First-principles data

Task: estimate the r²SCAN-L result for Ti₂Nb₆GaB₇ (titanium niobium gallium boride) (Cm) (long dopant–dopant distance).
Answer: average DOS within approximately ±0.4 eV of the Fermi level 0.309 states/eV per atom

Task: estimate the AM05 result for an As atom occupying a P lattice site in Sr₃MgP (strontium magnesium phosphide) (Pm3̄m) (1 out of 8).
Answer: average DOS within approximately ±0.4 eV of the Fermi level 0.896 states/eV per atom

Task: estimate the AM05 result for a neutral Nb vacancy (site 3 of 4) in Ti-Nb compound TiNb₁₅ (Pm3̄m) (calculated in a cell of 32 atoms).
Answer: average DOS within approximately ±0.4 eV of the Fermi level 1.263 states/eV per atom

Task: estimate the hybrid DFT (HSE06) result for a neutral Ta vacancy in Ta-Pd-Zn compound Ta₂Pd₉Zn (P4/mmm) (calculated in a cell of 24 atoms).
Answer: average DOS within approximately ±0.4 eV of the Fermi level 0.436 states/eV per atom

Task: estimate the hybrid DFT (HSE06) result for Hf₃Ti₂Sb₃ (hafnium titanium antimonide) (P6₃/mcm).
Answer: average DOS within approximately ±0.4 eV of the Fermi level 0.625 states/eV per atom

Q: What does DFT (r2SCAN) give for a P atom occupying an As lattice site in BaInAs (barium indium arsenide) (Pnma) (x_P = 12.5%)?
A: The average DOS within approximately ±0.4 eV of the Fermi level is 0.171 states/eV per atom.

Q: What does DFT (r2SCAN) give for a La atom occupying a Ca lattice site in CaCuF₅ (calcium copper fluoride) (P1̄) (1 out of 4) (remark: not the ground state)?
A: The average DOS within approximately ±0.4 eV of the Fermi level is 0.071 states/eV per atom, the spin polarization near the Fermi level is -97.88 %, the M_tot per cell is 7 Bohr magnetons and the largest atomic spin magnetic moment is 1.181 Bohr magnetons.

Task: estimate the DFT (r2SCAN) result for Zr substituting for Ca in Ca6Ag16N (Im-3m) (1 in 12).
Answer: average DOS within approximately ±0.4 eV of the Fermi level 0.399 states/eV per atom